ZrNiCuAl (space group P-6m2, No. 187)
functional: PBEsol+DMFT
largest paramagnetic-state d-shell local moment at long times: 0.066 μ_B
largest instantaneous d-shell magnetic moment: 1.007 μ_B